First-principles data

wurtzite AlN with Y on 16.7% of the cation sites, stress-free, one quasi-random Al40Y8N48 cell, single domain / DFT (LDA) (remark: the same calculation in r2SCAN+rVV10 missed its lab check) / piezoelectric strain constant d33 11.5 pm/V / piezoelectric strain constant d31 -4.9 pm/V / piezoelectric strain constant d15 -4.7 pm/V / effective d33,f of a film clamped by its substrate, along c 7.12 pm/V
magnesium-doped HfO2 in the polar Pca2_1 phase, Mg on 9.38% of cation sites with compensating V_O on 4.69% of O sites, fully relaxed (zero stress), one Hf29Mg3O61 SQS realization, single ferroelectric domain, Voigt axes 1 ∥ long lattice vector and 3 ∥ P counted from fluorite / DFT (LDA) (remark: not checked against measurements; uncertain, as one strain is very soft; functionals disagree widely) / piezoelectric strain constant d33 -6.3 pm/V
polar orthorhombic (Pca21) HfO2 with Gd on 3.12% of the cation sites and F on 1.56% of the anion sites, stress-free, one quasi-random Hf31GdO63F cell, single domain, axis 1 the long one and 3 along the polarization as counted from fluorite / DFT (PBEsol) (remark: not checked against measurements) / piezoelectric strain constant d33 -2.1 pm/V / piezoelectric strain constant d31 -2.6 pm/V / piezoelectric strain constant d32 -1.9 pm/V / piezoelectric strain constant d15 -2.6 pm/V / piezoelectric strain constant d24 7.6 pm/V / effective d33,f of a film clamped by its substrate, along c -3.49 pm/V
wurtzite-structure AlN containing 12.5 at.% gallium and 12.5 at.% lutetium relative to total cations, zero stress, single Al36Ga6Lu6N48 SQS, monodomain state / r2SCAN+rVV10 (remark: this method missed its lab check) / piezoelectric strain constant d33 7.5 pm/V / piezoelectric strain constant d31 -3.1 pm/V / piezoelectric strain constant d15 -3.2 pm/V / effective d33,f of a film clamped by its substrate, along c 5.13 pm/V
polar orthorhombic (Pca21) HfO2 with B on 6.25% of the cation sites and compensating vacancies on 1.56% of the O sites, stress-free, one quasi-random Hf30B2O63 cell, single domain, axis 1 the long one and 3 along the polarization as counted from fluorite / hybrid DFT (HSE06) (remark: not checked against measurements) / piezoelectric strain constant d33 -1.6 pm/V / piezoelectric strain constant d31 -4.3 pm/V / piezoelectric strain constant d32 -1.9 pm/V / piezoelectric strain constant d15 -2.9 pm/V / piezoelectric strain constant d24 4.4 pm/V / effective d33,f of a film clamped by its substrate, along c -3.18 pm/V
orthorhombic (oIII, Pca2_1) Hf0.25Zr0.75O2 with 4.69% of its oxygen sites left vacant without charge compensation, fully relaxed (zero stress), one Zr24Hf8O61 SQS realization, single ferroelectric domain, Voigt axes 1 ∥ long lattice vector and 3 ∥ P counted from fluorite / hybrid DFT (HSE06) (remark: not checked against measurements) / piezoelectric strain constant d33 -3.7 pm/V / piezoelectric strain constant d31 -2.8 pm/V / piezoelectric strain constant d32 -2.0 pm/V / piezoelectric strain constant d15 -3.0 pm/V / piezoelectric strain constant d24 6.7 pm/V / effective d33,f of a film clamped by its substrate, along c -5.18 pm/V
polar Pca2₁ HfO2 with cation-site fractions of 6.25% Gd and 6.25% Nb, fully relaxed (zero stress), one Hf28Gd2Nb2O64 SQS realization, single ferroelectric domain, Voigt axes 1 ∥ long lattice vector and 3 ∥ P counted from fluorite / hybrid DFT (HSE06) (remark: not checked against measurements) / piezoelectric strain constant d33 -1.7 pm/V / piezoelectric strain constant d31 -5.2 pm/V / piezoelectric strain constant d32 -1.6 pm/V / piezoelectric strain constant d15 -4.0 pm/V / piezoelectric strain constant d24 6.5 pm/V / effective d33,f of a film clamped by its substrate, along c -3.53 pm/V
wurtzite-structure GaN containing 4.17 at.% strontium and 4.17 at.% zirconium relative to total cations, zero stress, single Ga44Sr2Zr2N48 SQS, monodomain state / hybrid DFT (HSE06) (remark: the same calculation in r2SCAN+rVV10 missed its lab check) / piezoelectric strain constant d33 4.0 pm/V / piezoelectric strain constant d31 -1.8 pm/V / piezoelectric strain constant d15 -3.4 pm/V / effective d33,f of a film clamped by its substrate, along c 2.85 pm/V